We ran r2SCAN meta-GGA on OsSe4 in C2/m and found that its density of states within about 0.2 eV of the Fermi level is 0.268 states/eV per atom.
When barium titanate in Amm2, no. 38 (shear strain of +1.8% between the [001] and [010] directions) is calculated with DFT (PBEsol), the energy relative to the unstrained cell is 0.321 meV/atom and the shear stress is 0.462 GPa.
We ran r2SCAN meta-GGA on BaZnGa2 in Cmcm and found that its calculated band gap is 0.00 eV.
When In3GaP2Sb2 in Cm is calculated with M06-SX, the calculated band gap is 0.35 eV.